- Pb₂SiO₄ (Cc): PBE theoretical band gap 2.81 eV
- CrNiSi (Imma): r2SCAN theoretical band gap 0.00 eV
- MnFe4F15 (C2): r2SCAN+U theoretical band gap 1.23 eV
- RbK2AlF6 (Fm-3m): HSE06 theoretical band gap 8.25 eV